crystal, case, method, remark, Bader charge of the Hf atom [e], total Bader charge of the ligands [e], outward displacement of the Hf atom [Å], length of the Hf atom's shortest bond to the surface [Å], number of the Hf atom's remaining bonds to the surface
adsorbate-free m-HfO2(-111), "top Hf atom (originally bonded to 6 O) carrying 4 OiPr (the surface has 4 H on its O atoms), 1.31 nm² surface cell", r2SCAN+rVV10, crowded by its periodic images, 2.70, -2.75, 1.90, 1.98, 2
"F-covered monoclinic HfO2(-111), 18.3 F atoms/nm²", "top Hf atom (originally bonded to already come out onto the surface, 6.3 Å from its site, and has 6 F) carrying 2 acac (the surface has 2 F fewer), rebuilt surface structure, A_cell = 1.31 nm²", r2SCAN+rVV10, "the surface has many rebuilt forms, and lower ones may exist; the surface is metastable, as it has a lower form", 2.81, -1.10, -0.24, 2.13, 3